Computed values

1. In2YNaCl6 [#146]: LDA formation energy per atom -1.76 eV atom⁻¹
2. Lu2N [#141]: r²SCAN formation energy per atom -1.26 eV atom⁻¹
3. Cu4ScLi [#216]: LAK (remark: doubtful: it includes the strain energy of another functional's geometry) formation energy per atom -0.11 eV atom⁻¹
4. Ga4P2AsSb [P3m1]: WC formation energy per atom -0.25 eV atom⁻¹
5. Ta3PtB4 [Pmmm]: HSE (remark: doubtful: it includes the strain energy of another functional's geometry) formation energy per atom -0.80 eV atom⁻¹
6. SrMgLa2 [Pmm2]: r2SCAN+SOC formation energy per atom 0.04 eV atom⁻¹
7. CoFCl [P21/m]: LDA (remark: doubtful: it includes the strain energy of another functional's geometry) formation energy per atom -1.14 eV atom⁻¹
8. AuTeH [#2]: RPA@r2SCAN formation energy per atom 0.04 eV atom⁻¹
9. Ra4BiP3H4 [R3m]: r²SCAN formation energy per atom -0.72 eV atom⁻¹
10. InScAlN3 [#10]: AM05 (remark: doubtful: it includes the strain energy of another functional's geometry) formation energy per atom -1.03 eV atom⁻¹
11. Ag2Ba2S2Se [#12]: N12 formation energy per atom -1.10 eV atom⁻¹
12. TaHfN2 [#141]: r2SCAN+rVV10 formation energy per atom -1.51 eV atom⁻¹